hybrid DFT (HSE06) run on monoclinic HfO₂ (P2₁/c, #14), zirconium-nitrogen pair (Zr_Hf–Nᵢ), charge +2, spin 1/2, about C1 symmetry, nucleus: Hf with 7 O at 2.03 to 2.26 Å and 1 N at 2.93 Å, 2.93 Å from the atom with the most spin (remark: the isotropic part lacks core polarization) finished: A_iso(¹⁷⁷Hf) = 20.8 MHz, dipolar ¹⁷⁷Hf hyperfine coupling constant T (A∥ = a_iso + 2T) = 1.64 MHz
DFT (r2SCAN) run on HfZrO₄ (Pc, #7), germanium incorporated on the hafnium sublattice (Ge_Hf), spin-polarized, total moment 1 μB at charge state -1 and 0 μB at charge state -2 (remark: one charge is never the lowest (negative U); such values missed their lab check) finished: lattice relaxation energy in charge state -1, starting from the relaxed structure of charge state -2 = 1.16 eV, Huang–Rhys factor on the q = -1 potential energy surface, starting from the q = -2 structure = 24, 1D effective phonon energy ħΩ, charge -1, -1/-2 CCD = 42 meV, lattice relaxation energy in charge state -2, starting from the relaxed structure of charge state -1 = 1.14 eV, Huang–Rhys factor on the q = -2 potential energy surface, starting from the q = -1 structure = 25, 1D effective phonon energy ħΩ, charge -2, -1/-2 CCD = 39 meV
r²SCAN+rVV10 run on wurtzite Al₀.₆₇Sc₀.₃₃N(0001) film sandwiched between two Pt(111) electrodes under short-circuit boundary conditions, 8 cation planes thick, ordered alloy with zigzag chains of the rarer cation, fcc Pt strained to fit the film, abrupt single-domain model, with Ta in place of the metal of the electrode's first plane at its top interface, polarized toward the top interface, at the interface that the polarization points away from (remark: not checked against measurements; an electrode reconstructed) finished: area-normalised count of contacts from film nitrogen to electrode platinum = 10.9 per nm², minimum distance between N in the film and Pt in the electrode = 2.09 angstrom, average N–Pt contact length (N in the film, Pt in the electrode) = 2.12 angstrom, area-normalised count of contacts from film scandium to electrode platinum = 14.5 per nm², minimum distance between Sc in the film and Pt in the electrode = 2.67 angstrom, average Sc–Pt contact length (Sc in the film, Pt in the electrode) = 3.31 angstrom
RPBE//rev-vdW-DF2 run on CH₂ adsorbate on Ru(0001) predosed with 1.3 dmbd per square nanometre, 1.59 nm² cell, dmbd: 2,3-dimethylbutadiene (remark: the same calculation in rev-vdW-DF2 missed its lab check on clean surfaces; the clean surface's cell may differ in width) finished: adsorption energy relative to that on the clean surface (positive = destabilized) = 0.02 eV